LAK on r²SCAN geometries gives an In atom (bonded to 5 O; to 4 O without the defect; 3.97 Å from the defect) at an O vacancy with one H 4.4 Å away (charge +1; as H on metal; the missing O was bonded to 1 In and 2 Ga; the metals nearest to the vacant site are Ga at 2.1 Å, Ga at 2.5 Å, In at 2.7 Å, In at 3.1 Å and Ga at 3.2 Å) in indium gallium oxide (amorphous, 2 In per 1 Ga) (remark: such values missed their lab check, which had only other elements; a learned potential made the glass) a nuclear quadrupole interaction constant C_Q(¹¹⁵In) of -338 MHz.

CCSD(T)//ωB97X-D3(BJ) gives the gas-phase dissociation BCl2(Me-amd) → BCl(Me-amd) + Cl (Me-amd: N,N'-dimethylacetamidinato) (remark: not checked against measurements) a 0 K bond dissociation energy of 4.46 eV.

r²SCAN+rVV10 gives SiO2(0001) (α-quartz, 9.7 F per nm²) after adsorbing 4.2 HF per nm² (A = 1.44 nm² per surface cell) (remark: a rebuilt layer, which a real surface needn't reach) a mean Bader charge before the modification, lifted surface O bonded to 1 H of the added atoms of -1.68 e, an average Bader charge after modification on lifted surface O bonded to 1 added H of -1.50 e, an average length of the intact O–Si back bonds before surface modification (lifted surface O bonded to 1 added H) of 1.611 Å and a mean d(O–Si) of intact back bonds after modification (lifted surface O bearing 1 added H) of 1.602 Å.

r²SCAN molecular dynamics gives one impact of a neutral 50 eV Ar atom on bare amorphous Al2O3 (incidence ⊥ surface, O 0.79 Å off the incident axis at depth 0.6 Å, Al 0.88 Å off it at depth 1.2 Å, slab T = 0 K, depth from the top host atom (+ below, − above)) (remark: one trajectory, not a mean; a learned potential made the glass) a slab kinetic energy at 31.6 fs of 29.49 eV, a slab kinetic energy at 52.6 fs of 21.21 eV, a slab kinetic energy at 79.8 fs of 16.90 eV, a slab kinetic energy at 101.3 fs of 18.30 eV, a slab kinetic energy at 139.3 fs of 18.00 eV and a slab kinetic energy at 157.9 fs of 17.60 eV.

harmonic transition-state theory on RPBE//rev-vdW-DF2 predicts that the reaction Ir(hfac)(CO)2* → Ir(hfac)(CO)* + CO* on Ir(211) precovered with 5.5 CH3 per nm² (1.82 nm² cell, hfac: hexafluoroacetylacetonate) (remark: the saddle has no imaginary mode on a rigid slab; may be too fast, as any rise to the separated fragments isn't counted) has a log10 of the reactive uptake coefficient at 300 °C, excluding site blocking by the layer of -14.9.

r²SCAN+rVV10 predicts that a shorted capacitor of tetragonal (P4mm) PbZr0.5Ti0.5O3 (001) between Ru(0001) electrodes (11 cation planes thick, ending in PbO, ordered alloy, hcp Ru strained to fit the film, single domain, planes counted from the interface that the polarization points away from) (remark: not checked against measurements; an interface reacted) has a mean net Bader charge on the cations of cation layer 1 of 1.26 e, a mean net Bader charge on the cations of cation layer 2 of 2.42 e, a mean net Bader charge on the cations of cation layer 3 of 1.39 e, a mean net Bader charge on the cations of cation layer 4 of 2.45 e, a mean net Bader charge on the cations of cation layer 5 of 1.39 e and a mean net Bader charge on the cations of cation layer 6 of 2.45 e.

hybrid DFT (HSE06) gives a Ni-on-Ti substitution in anatase (TiO2) (charge -2, spin 1, about D2d symmetry, nucleus: Ti with 6 O at 1.86 to 2.03 Å, 2.99 Å from the atom with the most spin, mean of 4 alike) (remark: not checked against measurements) a CQ(⁴⁷Ti) of -8.09 MHz and an asymmetry of the EFG tensor of 0.34.

rev-vdW-DF2 predicts that an ordered monolayer of the phosphonic acid C7H9O3P (R-PO(OH)2 → RPO3H* + ½ H2, R = benzyl) on bare (100)-oriented TiN surface (areal density 4.48 nm⁻², 2-molecule supercell) (remark: this kind of calculation missed its lab check; such changes were mostly too negative) has a work function change upon coating of 0.59 eV.

ωB97M-V/SMD//B3LYP-D4 with no outer waters predicts that the aqueous conversion of [Ce(C3H2O4)2(H2O)4]⁻ (square antiprismatic, doublet, ligand bound by 4 carboxyl O) to [Ce(C3H2O4)2(H2O)3]⁻ (pentagonal bipyramidal, doublet, ligand bound by 4 carboxyl O) (balanced by liquid water; ligand, in any protonation state: malonate) (remark: not checked against measurements) has a standard Gibbs energy change at 25 °C of 4.6 kJ mol⁻¹.

hybrid DFT (HSE06) predicts that Ge on Zn's site in zinc-blende ZnSe (F-43m) (in its lowest form at each charge) (remark: not checked against measurements) has a relaxation volume in charge state 0 of 15.7 Å^3, a formation energy sensitivity to equibiaxial tensile strain in the (001) plane for the defect with charge 0, ∂E_form/∂ε of -52 meV/% and a slope of defect formation energy vs. axial tensile strain, uniaxial stress in the [110] direction, q = 0 of -26 meV/%.

rev-vdW-DF2 gives the reaction H2O* → OH* + H* on Rh(111) precovered with 1.3 hfac per nm² (1.57 nm² cell, hfac: hexafluoroacetylacetonate) (remark: this method missed its lab check on clean surfaces' barriers) an activation energy from the adsorbed reactant of 1.29 eV and a reverse barrier height, Eb,rev, from products at infinite separation on the surface of 0.92 eV.

r²SCAN+rVV10 gives polar orthorhombic (Pca21) HfO2 with Y on 12.5% of the cation sites and compensating vacancies on 3.12% of the O sites ((111) thin film under -2% biaxial strain, one quasirandom Hf28Y4O62 supercell) a V per cation of 33.24 Å^3, a mean polar off-site displacement of the anion sublattice from fluorite of 0.238 Å and a σ∥ (mean in-plane stress, tensile positive) of -6.3 GPa.

optB88-vdW//rev-vdW-DF2 predicts that the reaction Co(iPr-dad)2* → Co(CH3CH(CH3)NCHCNCH(CH3)CH3)(iPr-dad)* + H* on Si-terminated CoSi2(111) precovered with 16.1 Si per nm² (1.49 nm² cell, iPr-dad: 1,4-diisopropyl-1,4-diazabutadiene) (remark: the same calculation in rev-vdW-DF2 missed its lab check on clean surfaces' barriers; the barrier may be too high, as the path starts above the reactants' lowest state) has an activation energy from the adsorbed reactant of 1.10 eV and a transition-state energy referenced to the vapor-phase reactant of -0.70 eV.

hybrid DFT (HSE06) predicts that a Sb-on-Zn substitution in ZnTe (F-43m) (most stable geometry for each charge state) (remark: not checked against measurements) has a Fermi level above EV at which the stable charge state changes between +1 and 0, for a hydrostatic volume change of -1.5% of 1.372 eV, a Fermi level above EV at which the stable charge state changes between +1 and 0, for a hydrostatic volume change of +1.5% of 1.418 eV, an ε(+1/0) − E_VBM at -2% (001) biaxial strain, lowest-energy orientation of 1.296 eV, an ε(+1/0) − E_VBM at +2% (001) biaxial strain, lowest-energy orientation of 1.314 eV, an ε(+1/0) − E_VBM for the lowest-energy orientation under [110] uniaxial stress at -1% strain of 1.334 eV and an ε(+1/0) − E_VBM for the lowest-energy orientation under [110] uniaxial stress at +1% strain of 1.371 eV.

binary-encounter-Bethe (BEB) theory on G0W0 levels//ωB97X-D3(BJ) predicts that gaseous CoO (name: cobalt monoxide) (remark: not checked against measurements) has a maximum total electron-impact ionization cross section of 5.91 Å² and an electron energy at the peak of the ionisation cross section of 102 eV.

PW6B95-D3(BJ)//ωB97X-D3(BJ) gives the reactant complex of the gas-phase abstraction Cu(dmap)2 + CH3 → Cu(CH3N(CH3)CHCH(CH3)O)(dmap) + CH4 (singlet; dmap: 1-dimethylamino-2-propoxide) (remark: not checked against measurements) a ΔH(298 K) relative to separated reactants of -35.9 kJ mol⁻¹.

PBE0-D3(BJ) on a saddle from the learned potential OrbMol-v2 predicts that the gas-phase insertion B(CH3)3 + SiCl2 → CH3B(CH3)SiCl2CH3 (remark: not checked against measurements; DFT didn't confirm this saddle) has an Eel(TS) − ΣE_el(isolated reactants) for the singlet path of -32.2 kJ mol⁻¹.

r²SCAN ΔSCF on HSE06 geometries predicts that an O atom (bonded to 2 Al at 1.75 to 1.76 Å and 1 Ga at 1.94 Å; 3.9 Å from the defect's centre; 1.2 Å into the amorphous Al2O3 from the interface) at an O vacancy with 2 N in place of 2 O beside it (charge +2; 0.8 Å into the amorphous InGaZnO4 from the interface) in a stack of amorphous InGaZnO4 capped with amorphous Al2O3 (remark: atoms' shifts narrowly missed their lab check; one small model of the interface; includes a wider rearrangement of the stack) has an O 1s binding energy shift relative to the average inside the defect-free amorphous Al2O3 of 0.39 eV.

transition-state theory on rev-vdW-DF2//r²SCAN+rVV10 predicts that the reaction N2H4 → NH2* + NH2* (dissociative adsorption) on clean platinum (111) surface (lateral cell area of 1.07 nm²) (remark: r2SCAN+rVV10 missed its lab check on barriers; a structure isn't fully relaxed; its electronic state is in doubt) has a log10 of the surface reaction rate constant in s⁻¹, starting from the adsorbed state, at 100 °C of 4.8, a log10 of the surface reaction rate constant in s⁻¹, starting from the adsorbed state, at 200 °C of 6.4, a log10 of the surface reaction rate constant in s⁻¹, starting from the adsorbed state, at 300 °C of 7.5 and a log10 of the surface reaction rate constant in s⁻¹, starting from the adsorbed state, at 400 °C of 8.3.

r²SCAN+rVV10 gives layered hexagonal (held flat) GaN with Ca on 25% of the cation sites and Sn on 25% of the cation sites (stress-free, one quasi-random Ga24Ca12Sn12N48 cell) a V per cation of 26.24 Å^3 and a ratio of lattice constants c/a of 1.312.

DFT (r2SCAN) predicts that the Hf-H pair (Hf_La–H_i) in A-type La2O3 (charge state 0, at the O site coordinated by 4 La at 2.37–2.45 Å) has an avg. Bader charge (2 La sites, 3.4 Å from defect center) of 2.06 e, an avg. Bader charge (2 O sites, 3.6 Å from defect center) of -1.42 e, an avg. Bader charge (2 La sites, 4.3 Å from defect center) of 2.08 e, a Bader charge on a single O atom at 4.3 Å from the defect centre of -1.42 e and an avg. Bader charge (2 La sites, 4.4 Å from defect center) of 2.09 e.

PBEsol at r²SCAN's lattice gives the vacancy-H pair (V_Ti–H_i) in tetragonal SrTiO3 (charge -3, C1 but nearly Cs symmetry, local vibrational mode: the only one, mainly a stretch of O-H) (remark: the perfect host has unstable modes in r2SCAN) an ω_harm of 3441 cm⁻¹.

r²SCAN molecular dynamics predicts that one impact of a neutral 25 eV He atom on NH2- and NH-terminated a-Si3N4 (rearranged structure) (along the surface normal, aiming point 0.1 Å from the uppermost Si atom, trajectory missing H 0.7 Å above the top by 0.60 Å and N at the top by 0.66 Å, 0 K slab, depth d > 0 below the host's highest atom, d < 0 above it) (remark: one trajectory, not a mean; a learned potential made the glass) has a depth of the incident particle at 0.4 fs of -3.45 Å, a depth of the incident particle at 2.2 fs of -2.80 Å, a depth of the incident particle at 4.1 fs of -2.15 Å, a depth of the incident particle at 6 fs of -1.51 Å, a depth of the incident particle at 8.2 fs of -0.88 Å and a depth of the incident particle at 8.8 fs of -0.76 Å.

LAK on r²SCAN geometries gives an O atom (bonded to 4 Zn; 3.27 Å from the defect) at interstitial H (charge -1; as a hydroxyl; nearest metals Zn at 2.4 Å, Zn at 2.9 Å, In at 2.9 Å, Zn at 2.9 Å and In at 3.0 Å) in amorphous In-Zn oxide (In:Zn = 1:3) (remark: such values missed their lab check; a learned potential made the glass; it may ionize in a larger cell; metals trap two of the electrons, and in HSE06 such forms are almost never as stable as charge +1; includes a lasting rearrangement of the glass) a ¹⁷O NMR quadrupolar coupling parameter C_Q of 1.67 MHz.

hybrid DFT (HSE06) gives S on Si's site with added H near the interface of Si3N4 on Si(001) (3.3 Å into the Si from interface 1) (remark: one site in one model; this method missed its lab check) an isotropic Si-29 hyperfine coupling constant of the atom with the largest spin density, charge state 0 of -319.4 MHz.

DD-PBE0 on r²SCAN geometries gives interstitial La in Si-rich a-SiN:H (13 at.% H) (cell average, taking the minimum-energy configuration from each cell) (remark: not checked against measurements; the glass is a bond-switching model) a (+3/+1) level relative to the valence band maximum of 1.09 eV.

hybrid DFT (HSE06) gives Os at a substitutional site in diamond (C) (charge +1, spin 1/2, about D2d symmetry, nucleus: C with 4 C at 1.54 to 1.56 Å, 2.97 Å from the atom with the most spin, mean of 4 alike) an isotropic ¹³C hyperfine coupling constant of -1.07 MHz, a dipolar part of the ¹³C hyperfine interaction, (A∥ − A_iso)/2 of 0.73 MHz, a net spin within the atom's Voronoi cell of 0.001 electrons and a local p-channel spin population (PAW-sphere projection) of -0.001 electrons.

HSE06 on r²SCAN geometries predicts that a Ga atom (bonded to 5 O; to 4 O without the defect; 2.87 Å from the defect) at interstitial H (charge -1; as H on metal; nearest metals Zn at 1.6 Å, Ga at 1.9 Å, Ga at 2.9 Å, Ga at 2.9 Å and Ga at 3.0 Å) in amorphous Ga-Zn oxide (Ga:Zn = 2:1) (remark: such values missed their lab check; a learned potential made the glass; usually not the lowest form at this charge) has a nuclear quadrupole coupling constant C_Q of ⁷¹Ga of 11.8 MHz.

HSE06 ΔSCF on r²SCAN+rVV10 geometries predicts that an N atom (in C11H24N3Zr; bonded to 2 C and Zr, and to Hf of the surface) of reacted ZrCp(NMe2)3 (turned into C11H24N3Zr (with H from the slab, on Hf and O)) on hydroxylated monoclinic HfO2(001) surface (7.6 bridging OH/nm²) (adsorbed at an areal density of 0.95/nm²) (remark: not checked against measurements; other products may be lower) has a N 1s chemical shift relative to N bonded to 2 C and Zr in gaseous cyclopentadienyltris(dimethylamido)zirconium, averaged over 3 such atoms of 0.24 eV.

DFT (r2SCAN) predicts that polar orthorhombic (Pca21) Hf0.5Zr0.5O2 with Lu on 6.25% of the cation sites and compensating vacancies on 1.56% of the O sites (epitaxially strained to the (111) plane of the polar phase at +2% biaxial strain, in its own lowest-energy orientation, single Hf15Zr15Lu2O63 SQS) (remark: not checked against measurements) has a smallest of the three pseudocubic lattice parameters of 5.104 Å, a middle pseudocubic lattice parameter of 5.135 Å and a max(apc, bpc, cpc) of 5.314 Å.

RPBE on rescaled r²SCAN geometries gives mode I cleavage on (010) in ZrSi2 (Cmcm) (C49 structure, axes c < a < b, cut between atomic planes 1.53 Å apart, with Si outermost on both sides) (remark: not checked against measurements) an unrelaxed work of separation (both surfaces combined) of 3.38 J m-2 and an ideal cleavage strength (rigid separation, estimated at the opening where the r2SCAN stress peaks) of 26.5 GPa.

HISS gives a V_O–F complex near the interface of SiO2 with Si(001), model 3 (a-SiO2 side of interface 1, d = 1.8 Å) (remark: one site in one model; not checked against measurements) an E_bind (isolated F atom reference, EF = E_VBM(Si), > 0 if bound) of 5.38 eV and a fluorine binding energy referenced to the free atom for a Fermi level in the middle of the silicon band gap (positive when bound) of 4.68 eV.